DFT results

Tl5I3Br2 [C2/m]
functional: r2SCAN+rVV10
Tl 6s orbital occupancy per atom: 2.0
centroid of the occupied Tl 6s PDOS (E_VBM = 0): -4.15 eV
Tl 6p orbital occupancy per atom: 0.9
I 5p orbital occupancy per atom: 5.2
centroid of the occupied I 5p PDOS (E_VBM = 0): -1.68 eV
Br 4p orbital occupancy per atom: 5.4

monoclinic Ir2RhLa6 [No. 15]
functional: DFT (r2SCAN)
La 5d orbital occupancy per atom: 2.0
band center ε_5d − EF of occupied La states: -2.02 eV
La 4f orbital occupancy per atom: 0.2
band center ε_4f − EF of occupied La states: -2.21 eV
Rh 4d orbital occupancy per atom: 8.4
band center ε_4d − EF of occupied Rh states: -2.63 eV

rhombohedral PuBiLi2O6 [No. 148]
functional: r2SCAN+U
Pu 5f orbital occupancy per atom: 4.7
centroid of the occupied Pu 5f PDOS (E_VBM = 0): -2.33 eV
O 2p orbital occupancy per atom: 4.7
centroid of the occupied O 2p PDOS (E_VBM = 0): -2.57 eV

triclinic LaBaF6 [No. 2]
functional: DFT (r2SCAN)
F 2p orbital occupancy per atom: 5.5
centroid of the occupied F 2p PDOS (E_VBM = 0): -1.24 eV

rhombohedral Bi2ScCa [No. 166]
functional: r2SCAN+rVV10
Sc 3d orbital occupancy per atom: 1.7
band center ε_3d − EF of occupied Sc states: -1.21 eV
Bi 6s orbital occupancy per atom: 1.8
band center ε_6s − EF of occupied Bi states: -10.11 eV
Bi 6p orbital occupancy per atom: 4.2
band center ε_6p − EF of occupied Bi states: -1.48 eV

cubic Al5Lu3O12 [No. 230]
functional: DFT (r2SCAN)
O 2p orbital occupancy per atom: 5.1
centroid of the occupied O 2p PDOS (E_VBM = 0): -2.21 eV

triclinic C14H14N2O4Zn [No. 2]
functional: r2SCAN+rVV10
C 2p orbital occupancy per atom: 2.7
centroid of the occupied C 2p PDOS (E_VBM = 0): -4.98 eV
O 2p orbital occupancy per atom: 4.8
centroid of the occupied O 2p PDOS (E_VBM = 0): -2.88 eV

orthorhombic CoLa5Sb2 [No. 55]
functional: r2SCAN+rVV10
Sb 5s orbital occupancy per atom: 1.5
band center ε_5s − EF of occupied Sb states: -9.30 eV
Sb 5p orbital occupancy per atom: 3.7
band center ε_5p − EF of occupied Sb states: -2.58 eV

NiRhPd4 [C2/m]
functional: DFT (r2SCAN)
Ni 3d orbital occupancy per atom: 8.6
band center ε_3d − EF of occupied Ni states: -2.37 eV
Rh 4d orbital occupancy per atom: 8.2
band center ε_4d − EF of occupied Rh states: -2.58 eV
Pd 4d orbital occupancy per atom: 9.3
band center ε_4d − EF of occupied Pd states: -2.87 eV

triclinic C13H22N2O [No. 2]
functional: r2SCAN+rVV10
N 2p orbital occupancy per atom: 3.9
centroid of the occupied N 2p PDOS (E_VBM = 0): -4.53 eV

Hf2PtAu3 [P4mm]
functional: DFT (r2SCAN)
Hf 5d orbital occupancy per atom: 3.1
band center ε_5d − EF of occupied Hf states: -3.42 eV
Pt 5d orbital occupancy per atom: 9.0
band center ε_5d − EF of occupied Pt states: -3.63 eV
Au 5d orbital occupancy per atom: 9.5
band center ε_5d − EF of occupied Au states: -5.55 eV

tetragonal Ga2RuMgBa [No. 123]
functional: DFT (r2SCAN)
Ga 4p orbital occupancy per atom: 2.4
band center ε_4p − EF of occupied Ga states: -2.29 eV